Simulation summary

* rhombohedral ZnIn2SnO6 (zinc indium tin oxide) (space group R3), light: lamp, lifetime: 1, gap: HSE06, bands: semilocal: HSE06, with r2SCAN's spin-orbit correction calculated band gap in the cell 3.00 eV